When Li4Ni3Zn3 (R3m) is calculated with PBEsol, at 300 K with vibrations, the PBEsol volume at room temperature including vibrational effects is 12.21 Å³/atom.
When Cu2ZnSiTe4 (I-4) is calculated with r2SCAN+rVV10, the calculated energy band gap is 0.73 eV. Experiment gives Cu2ZnSiTe4 (stannite, I-42m) a band gap of 1.47 eV (300 K, direct).